optB86b-vdW gives Ni6SiGa in P4/mmm, #123 a net spin moment of 0.12 μB per atom. HISS gives WTe3Se8 in R-3m, #166 (under 3 GPa pressure) a near-Fermi-level density of states (DOS, window half-width ≈ 0.4 eV) of 0.280 states/eV per atom. HSE06 predicts that ordered BaIn0.5Ga1.5 in Cm, #8 has a formation energy per atom of -0.52 eV atom⁻¹. MACE-MPA-0 (machine-learned potential) predicts that ordered Ni2Ge0.5Si0.5 in P4/mmm, #123 (remark: doubtful: it relaxed to a cell whose proportions differ from the given one's by over 8%) has a volume of 13.1 Å^3/atom. r2SCAN gives B2AsN in P-4m2, #115 a ΔE_mix vs. F-43m BN and F-43m BAs of 758.8 meV atom⁻¹. SevenNet-0 (machine-learned potential) gives CoIr3Sb4S4 in R3, #146 a lowest optical phonon frequency at Γ (imaginary shown as negative) of 63.42 1/cm. rMS-RPBEl predicts that ScTiCu4GeAl in P4/mmm, #123 has a calculated E_gap of 0.00 eV. LDA gives BaHfV2O8 in P-3m1, #164 ((10-10) in-plane biaxial strain of -1%) a volume of 15.7 Å^3/atom. PBEsol+SOC predicts that TiVGe in Pmm2 has a near-Fermi-level density of states (DOS, window half-width ≈ 0.2 eV) of 0.730 states/eV per atom. PBEsol predicts that MgPb4Se3S2 in Immm, #71 has an average distance from Se to its 6 nearest neighbors of 2.991 angstrom. r2SCAN predicts that CaBi2O6 in P-31m, #162 has a CBM effective mass of 0.37 m0. EAM (force field) gives ZrNiAl in P6_3/mmc, #194 an incompressibility of 117 GPa.